DFT results

| crystal | symmetry | case | method | remark | result | experiment |
|---|---|---|---|---|---|---|
| Ta2NbRu | Fm-3m | neutral Nb vacancy, 32-atom cell, from the pure elements | LDA | doubtful: it includes the strain energy of another functional's geometry | E_f 2.4 eV | - |
| TbLiSe2 | R-3m, #166 | (11-20) surface, d_slab = 8.1 Å | HSE06 | - | highest spin moment of any atom 5.918 Bohr magnetons | - |
| Cu2O | Cmcm, #63 | (100) surface, d_slab = 7.4 Å | rVV10 | - | conduction band minimum below the vacuum level 4.5 eV | Cu2O (cuprite, Pn-3m): electron affinity = 3.1 eV (300 K, approximate value) |
| Mo5W4Ta | P4/mmm, #123 | - | LDA | doubtful | density of states within about 0.2 eV of the Fermi energy 0.594 states/eV per atom | - |